- zinc-blende InP (F-43m), Au on In's site, net spin 2 μB at charge 0 and 1 μB at charge -1: DFT (r2SCAN) (remark: the spin is unsure; such barriers missed their lab check, and real ones can be far lower) Marcus barrier height for electron trapping at the defect with charge 0 0.73 eV, non-radiative hole-capture barrier by Marcus theory, starting from charge state -1 0.15 eV
- clean Ru(0001) surface, reaction NiCp2 → C10H9Ni* + H* (by C-H scission; NiCp2 = bis(cyclopentadienyl)nickel), 1.01 nm² cell: optB88-vdW//r2SCAN+rVV10 (remark: r2SCAN+rVV10 missed its lab check on barriers; crowded by its periodic images) transition-state energy referenced to the reactants at infinite separation -3.23 eV
- ligand-exchange intermediate for Al(CH3)2Cl(g) + Al(C2H5)3(g) → Al(C2H5)(CH3)2(g) + Al(C2H5)2Cl(g), singlet, with both the old and the new bonds: ωB97X-D3(BJ) S_rel (298 K, 1 bar, separated reactants as zero) -199.7 J/(mol K), d(Al–H) of the additional bond between the reactants 2.04 Å, Al-H Mayer bond order (extra bond between the reactants) 0.13, Hirshfeld charge of the first reactant fragment -0.03 e
- SiH4 adsorbed on Si-terminated ZrSi2(021) (axes c < a < b): detailed balance with unit sticking on optB88-vdW//rev-vdW-DF2 (remark: the same calculation in rev-vdW-DF2 missed its lab check on binding energies) desorption rate constant at 200 °C, log10(k/s⁻¹) 11.5, desorption rate constant at 300 °C, log10(k/s⁻¹) 12.0, desorption rate constant at 400 °C, log10(k/s⁻¹) 12.3
- amorphous SiO2 film surface with an areal OH density of 4.1/nm², reaction O-H* + Hf(MeCp)2Me2 → O-Hf(MeCp)Me2* + MeCpH (Hf(MeCp)2Me2 = dimethylbis(methylcyclopentadienyl)hafnium), 1.45 nm² cell: r2SCAN+rVV10 (remark: one patch of a glass that a learned potential made; the slab has a lower form) length of the new Hf-O bond in the product 1.98 Å
- amorphous InZnO_x (In/Zn = 1/1), H atom (of a hydroxyl; nearest O at 0.977 and 2.25 Å; its O has Zn at 2.05 Å (which has 4 O), In at 2.11 Å (4 O)) at an O vacancy holding two H (charge +2; as one H on metal and a hydroxyl; the missing O was bonded to 4 In; nearest metals In at 1.9 Å, In at 2.2 Å, In at 2.3 Å, In at 2.3 Å and Zn at 3.5 Å): DFT (r2SCAN) (remark: such values missed their lab check, which had only other elements; a learned potential made the glass) ²H quadrupole coupling constant C_Q 0.264 MHz, electric-field-gradient (EFG) asymmetry η 0.04
- the gas-phase dissociative electron attachment e⁻ + GaCpMe → GaMe + Cp⁻: PBE0-D3(BJ)//ωB97X-D3(BJ) (remark: not checked against measurements) minimum energy thermochemically required for the reaction at 0 K -0.43 eV
- melt-quenched amorphous InGaZnO4 (quench rate 3 K/ps), O atom (of a hydroxyl; neighbours Zn at 1.97 Å (which has 4 O), Zn at 2.05 Å (4 O), In at 2.23 Å (6 O); H at 0.988 Å; 0.99 Å from the defect) at interstitial H (charge +1; as a hydroxyl; nearest metals In at 2.3 Å, Zn at 2.4 Å, Zn at 2.4 Å, Ga at 2.7 Å and In at 2.8 Å): LAK ΔSCF on r2SCAN geometries (remark: a learned potential made the glass; includes a lasting rearrangement of the glass; without the cell's charged background, about 0.2 eV higher per unit of positive charge) O 1s XPS binding energy shift vs. the mean over O atoms in the defect-free film 1.34 eV
- F/Ir(111) with 23.6 F atoms nm⁻² adsorbed on the originally clean surface, 0.76 nm² cell: r2SCAN+rVV10 (remark: a rebuilt layer, which a real surface needn't reach) initial-state mean Bader charge of the surface iridium atoms that go on to bond 1 added F -0.07 e, mean net atomic charge (Bader) after modification, surface Ir with 1 added F neighbours 0.41 e, initial mean bond distance to back-bonded Ir neighbours, intact bonds, for surface Ir that takes up 1 added F 2.697 Å, final mean length of surviving Ir–Ir back bonds at surface Ir coordinated by 1 added F 2.688 Å
- amorphous phase of In-Ga-Zn-O with 4:1:1 cation stoichiometry, Zn atom (neighbours O at 1.91, 1.91 and 2.06 Å; H at 1.64 Å; nearest metal Ga at 3.01 Å; 1.64 Å from the defect) at an O vacancy holding one H (charge -1; as H on metal; the missing O was bonded to 3 In and 1 Zn; nearest metals Ga at 1.7 Å, In at 1.7 Å, In at 2.5 Å, In at 2.9 Å and Zn at 3.2 Å): r2SCAN ΔSCF (remark: not checked against measurements; a learned potential made the glass; metals trap two of the electrons, and in HSE06 such forms are almost never as stable as charge +1; without the cell's charged background, about 0.2 eV higher per unit of positive charge) Zn 2p XPS binding energy shift vs. the mean over Zn atoms in the defect-free film -0.33 eV
- bare (100)-oriented germanium surface with asymmetric dimers in a primitive (2×2) pattern, surface Ge atom (bonded to 3 Ge, and to Si of the adsorbate; 0.4 Å below the adsorbate-free surface's top heavy atom) beside reacted trisilylamine (split into H8NSi3 (on Ge) and H (on Ge)), coverage 0.78 per nm²: r2SCAN+rVV10 (remark: other products may be lower) smallest bond length d(Ge–Ge) 2.46 Å, largest bond length d(Ge–Ge) 2.51 Å, interatomic distance of the Ge-Si bond (substrate to adsorbate) 2.39 Å
- α-Al2O3 (surface orientation (0001), no adsorbates), ordered monolayer of the amine C8H19N (R-NH2 → RNH2*, R = octyl), 3.41 molecules per nm², 2 per cell: r2SCAN+rVV10 on rev-vdW-DF2 geometries (remark: not checked against measurements) monolayer formation energy per molecule from the uncoated substrate and the vapor (negative values favorable) -2.39 eV